First-principles data

| crystal | symmetry | case | theory | remark | result | expt. |
|---|---|---|---|---|---|---|
| CaNi4Si6 (001) surface | #121 | film 8.4 angstroms in thickness | DFT (PBEsol) | - | surface energy 1.28 J/m² | - |
| B4Ni5Pd3 | #8 | - | optB88-vdW | doubtful: it includes the strain energy of another functional's geometry | formation energy -0.17 eV atom⁻¹ | - |
| titanium(II) oxide (TiO) | #189 | In_{Ti} (6-fold site), 1 out of 18 | OFR2 | - | mean density of states in a window of roughly ±0.4 eV centred on EF 0.166 states/eV per atom | - |
| CaPb2O2Cl2 | - | In substituting for Pb in a sheet, 1 in 10 | HSE06 hybrid DFT | - | computed largest Eg near the Fermi energy 1.884 eV; computed gap between the highest occupied and lowest unoccupied levels 1.884 eV; total spin magnetic moment of the cell 1 μ_B | - |
| Al3W | #69 | - | r2SCAN meta-GGA | - | average volume per atom 14.9 Å^3/atom | - |
| BaGa2Ir (10-10) surface | #166 | film 12.3 angstroms in thickness | HISS | - | mean density of states in a window of roughly ±0.2 eV centred on EF 0.408 states/eV per atom | - |
| AlNiRuTi | #47 | Au_{Ru}, 1 out of 8 | HSE06 hybrid DFT | - | mean density of states in a window of roughly ±0.4 eV centred on EF 0.497 states/eV per atom | - |
| silicon(IV) oxide (SiO2) | #5 | Se_{Si} (site 4 of 4), 25% Se-doped | HSE06 hybrid DFT | - | computed largest Eg near the Fermi energy 5.950 eV; computed gap between the highest occupied and lowest unoccupied levels 5.950 eV | undoped SiO2 (phase not stated): band gap = 9.0 eV (indirect) |
| Nb6Mo5Ru | Immm | - | MACE-MPA-0 (machine-learned potential) | - | lowest zone-center optical phonon frequency (negative if imaginary) 132.1 1/cm | - |
| MoCo3Ni4 | I4/mmm | - | DFT-LDA | doubtful: it includes the strain energy of another functional's geometry | formation energy 0.02 eV atom⁻¹ | - |
| Ga5PtRh4 (101) surface | #123 | film 8.6 angstroms in thickness | r2SCAN+SOC | doubtful: it includes the strain energy of another functional's geometry | surface energy 1.90 J/m² | - |
| UTcC2 | Pnma | (001) surface, 11.0 Å film | DFT (PBEsol) | - | surface energy 3.00 J/m² | - |